compound; case; theory; remark; shortest nonbonded distance from adsorbate C to surface Cl [Å]; largest change in C-F bond length on adsorption [Å]
CF2 on Ge(111) terminated by one Cl atom per surface Ge atom; molecular adsorption, coverage 0.80 nm⁻²; r2SCAN+rVV10; at best metastable, as a reacted form is lower in r2SCAN+rVV10; 3.13; 0.000